{"compound": "monoclinic hafnium(IV) oxide", "system": "nitrogen–tin complex (N_O–Sn_Hf)", "method": "PBE0", "pair binding energy ((N_O-Sn_Hf)[4+] formed from N_O[4+] + Sn_Hf[0], energy cost of separating the pair) [eV]": 0.09, "pair binding energy ((N_O-Sn_Hf)[2+] formed from N_O[2+] + Sn_Hf[0], energy cost of separating the pair) [eV]": 0.31, "pair binding energy ((N_O-Sn_Hf)[+] formed from N_O[+] + Sn_Hf[0], energy cost of separating the pair) [eV]": 0.43, "pair binding energy ((N_O-Sn_Hf)[−] formed from N_O[−] + Sn_Hf[0], energy cost of separating the pair) [eV]": 0.33}